{"formula": "InGaSb2(100) (P-4m2) [zincblende (110)] covered by Ir3Ge7(110) (Im-3m)", "xc": "r2SCAN+rVV10 with HSE06 band edges", "remark": "this method failed a lab check: a barrier's change between two metals on one substrate", "electron barrier height [eV]": 0.14, "hole barrier height [eV]": -0.03}
{"formula": "Si(111)–NbZn3 interface", "xc": "r2SCAN with HSE06 band edges", "remark": "this method failed its lab check", "electron barrier height [eV]": 0.46, "hole barrier height [eV]": 0.66}
{"formula": "diamond(111)–Hf2Si interface", "xc": "r2SCAN with HSE06 band edges", "remark": "this method failed its lab check", "electron barrier height [eV]": 4.10, "hole barrier height [eV]": 1.20}
{"formula": "monolayer ZrS3 on Cu(111)", "xc": "r2SCAN+rVV10 with HSE06 band edges", "remark": "the sheet didn't stay whole; this method failed a lab check: a barrier's change between two contacts, against spectra", "electron barrier height [eV]": 0.173, "hole barrier height [eV]": 1.85}
{"formula": "1L-HfS2/Ru(11-20) interface", "xc": "r2SCAN+rVV10 with HSE06 band edges", "remark": "the sheet didn't stay whole; this method failed a lab check: a barrier's change between two contacts, against spectra", "electron barrier height [eV]": 0.588, "hole barrier height [eV]": 1.465}
{"formula": "La substituting for W at the WSi2(110)/Si(001) interface", "case": "at a coverage of 1.12 × 10¹⁴ atoms cm⁻²", "xc": "HSE06 hybrid DFT", "remark": "another sort of site lies lower; an idealized interface; the same calculation in r2SCAN failed its lab check", "electron SBH [eV]": 0.61, "p-type SBH [eV]": 0.54}
{"formula": "Ag(001)–YF3(111) interface", "xc": "r2SCAN+rVV10 with HSE06 band edges", "electron barrier height [eV]": 3.95}
{"formula": "Ga2AsP(001)–Ta3B4 interface", "xc": "r2SCAN with HSE06 band edges", "remark": "this method failed its lab check", "electron barrier height [eV]": 1.21, "hole barrier height [eV]": 0.60}